{"formula": "trigonal Tb2CH2", "sg": "#164", "xc": "r2SCAN", "theoretical density [g/cm³]": 7.77, "N(E_F) [per eV per atom]": 0.059}
{"formula": "hexagonal NdPdSb", "sg": "#194", "xc": "r2SCAN", "theoretical density [g/cm³]": 8.44, "energy relative to competing phases [meV per atom]": 40, "N(E_F) [per eV per atom]": 0.33}
{"formula": "Ca2(PF6)2ClF", "sg": "P-1", "xc": "r2SCAN", "theoretical density [g/cm³]": 2.97, "energy relative to competing phases [meV per atom]": 7}
{"formula": "Th4Sn3", "sg": "I-43d", "xc": "PBE", "theoretical density [g/cm³]": 9.77, "energy relative to competing phases [meV per atom]": 87, "E_coh per atom [eV per atom]": 5.43, "N(E_F) [per eV per atom]": 0.95}
{"formula": "tetragonal SrTh4N5", "sg": "#129", "xc": "r2SCAN+rVV10", "theoretical density [g/cm³]": 10.33, "energy relative to competing phases [meV per atom]": 39, "E_coh per atom [eV per atom]": 6.85, "N(E_F) [per eV per atom]": 0.30}
{"formula": "YPtGa", "sg": "Pnma", "xc": "r2SCAN", "theoretical density [g/cm³]": 10.07, "energy relative to competing phases [meV per atom]": -74, "E_coh per atom [eV per atom]": 5.42, "N(E_F) [per eV per atom]": 0.52}
{"formula": "orthorhombic La2RhGa", "sg": "#38", "xc": "r2SCAN", "theoretical density [g/cm³]": 7.26, "energy relative to competing phases [meV per atom]": 47, "E_coh per atom [eV per atom]": 4.74, "N(E_F) [per eV per atom]": 0.72}
{"formula": "hexagonal TmPtIn", "sg": "#189", "xc": "r2SCAN", "theoretical density [g/cm³]": 12.65, "energy relative to competing phases [meV per atom]": -71, "N(E_F) [per eV per atom]": 0.72}